SiO2 on Si0.75Ge0.25(001) coherently strained to Si, Si dangling bond (backed by two Si and one Ge, a model of the Pb1 centre) near the interface, depth in Si0.75Ge0.25 = 1.0 Å, relative to interface 1 by HISS (remark: one site in one model; one charge is only metastable; the same calculation in HSE06 failed its lab check on Si and SiC) → +1/0 CTL relative to the Si0.75Ge0.25 VBM -0.05 eV
near-interfacial H_i defect in a heterostructure of HfO2/SiO2 on Si0.75Ge0.25(001) epitaxially strained to Si, 0.6 Å into the amorphous SiO2 from interface 4, the lower (001) face of Si0.75Ge0.25 against SiO2, bonded to 2 Si at charge +1, bonded to 1 Si at charge -1 by r²SCAN (remark: one site in one model; one charge is only metastable; a lower state of another sort isn't counted; its depth differs with its charge; the same calculation in HSE06 missed its lab check) → 0/-1 CTL relative to the Si0.75Ge0.25 VBM -0.04 eV